Simulation summary

Calculations on Na₁₃AgNi₂O₉ [P3, #143] with r²SCAN yield a net magnetization of 0.2 Bohr magnetons per atom.